Formula, Symmetry, System, Theory, Remark, Relative energy ΔE with respect to the most favorable terrace site [eV]
Ru, P63/mmc, "adsorbed atomic H on the (0001) surface, unreconstructed, with the A step (close-packed, with a square microfacet), on the vicinal (01-19) surface with terraces 10.5 Å wide on average, between A and B steps in turn, one H per 8.1 Å of step, with H in the terrace's middle, in an hcp hollow, bonded to 3 Ru of the terrace", r²SCAN+rVV10 on rescaled PBEsol geometries, not checked against measurements, 0.09
Cu, Fm-3m, "adsorbed H* on the (111) facet, unreconstructed, with the B step (close-packed, with a triangular microfacet), on the vicinal (332) surface with terraces 11.7 Å wide, one H per 7.6 Å of step, with H at the step, in an hcp hollow, bonded to 1 Cu of the step's edge and 2 Cu of the terrace", PBEsol, not checked against measurements; sensitive to the k-mesh, -0.03